Task: estimate the CHGNet 0.3.0 (machine-learned potential) result for hexagonal V2Sc (space group No. 191) (biaxial ε∥ = +3%, (0001) plane).
Answer: atomic volume 18 Å3/atom

Q: What does HSE give for PdZn2Al (space group P63/mmc)?
A: The density of states within about 0.2 eV of the Fermi energy is 0.192 states/eV per atom.

Q: What does rev-vdW-DF2 give for trigonal SnWS2Se2 (space group No. 164)?
A: The density of states within about 0.2 eV of the Fermi energy is 0.263 states/eV per atom.

Q: What does mBEEF give for trigonal Ge6SiC (space group No. 156)?
A: The formation energy per atom is 0.3 eV per atom.

Task: estimate the r2SCAN+D3(BJ) result for triclinic C2H8Cl2N4Se2Zn (space group No. 2).
Answer: formation energy per atom -0.4 eV per atom

Q: What does mBJ give for monoclinic AuAgGeO2 (space group No. 15) (keeping the AgAuSnO2 lattice)?
A: The calculated lowest direct band-gap energy E_dir is 2.130 eV.

Q: What does HSE give for trigonal In4NAs3 (space group No. 156) (+2% uniaxial deformation along [0001])?
A: The density of states within about 0.2 eV of the Fermi energy is 0.066 states/eV per atom, the strain energy is 3.347 meV per atom and the σ_uniaxial (tensile > 0) is 2.124 GPa.

Q: What does r2SCAN+rVV10 give for Pd4In (space group Imma)?
A: The atomic volume is 16 Å3/atom.

Task: estimate the GGA-PBEsol result for rhombohedral Ni2PdCo5 (space group No. 160).
Answer: lattice parameter along the a axis 2.509 Å, c 48.64 Å, density ρ 9.737 g/cm^3, average distance from each atom to its closest neighbor 2.449 Å, shortest Co–X distance (X in the first shell) 2.424 Å and maximum distance from Co to its first-shell neighbors 2.632 Å

Task: estimate the r²SCAN result for tetragonal Pt7Cr (space group No. 139) (+1.5% uniaxial deformation along [001]).
Answer: density of states within about 0.2 eV of the Fermi energy 1.332 states/eV per atom, spin polarization near the Fermi level 34.75 %, max. atomic spin moment ms 3.144 Bohr magnetons and σ_uniaxial (tensile > 0) 2.820 GPa

Task: estimate the PET-OMat-S (machine-learned potential) result for trigonal ordered Hg0.5Zn0.5Se0.875Te0.125 (space group No. 156).
Answer: G_VRH 16.76 GPa, aggregate Young's modulus Y (VRH) 44.73 GPa, elastic stiffness coefficient c11 64.58 GPa, elastic stiffness coefficient c12 33.91 GPa, elastic stiffness coefficient c13 30.86 GPa and elastic stiffness coefficient c33 88.56 GPa

Q: What does GGA-PBEsol give for tetragonal Al5Ni4Ti (space group No. 123)?
A: The frequency of the lowest Γ-point optical mode (negative values denote imaginary frequencies) is 94.63 cm^-1, the R(589 nm) is 49.80 %, the index of refraction at 589 nm is 2.383, the k at 589 nm is 2.746, the index of refraction at 193 nm is 1.618 and the k at 193 nm is 2.300.

Task: estimate the optB88-vdW result for orthorhombic In2Cu2Au7 (space group No. 71) (keeping the Au7Ag2In2 lattice).
Answer: density of states within about 0.4 eV of the Fermi energy 0.315 states/eV per atom

Task: estimate the LDA result for rhombohedral CuAg3Br8 (space group No. 166) (at 1 GPa).
Answer: atomic volume 23 Å3/atom

Q: What does r2SCAN-L give for cubic Al2Pd (space group No. 225) (under biaxial strain of -1.5% in the (110) plane, other dimensions fixed)?
A: The density of states within about 0.2 eV of the Fermi energy is 0.383 states/eV per atom, the ⟨vF⟩ is 10.54 10⁵ m/s, the strain energy is 6.502 meV per atom and the direction-averaged in-plane stress σip (positive for tension) is -4.075 GPa.

Task: estimate the optB86b-vdW result for IrAg7 (space group Fm-3m) (at 12 GPa).
Answer: density of states within about 0.2 eV of the Fermi energy 0.398 states/eV per atom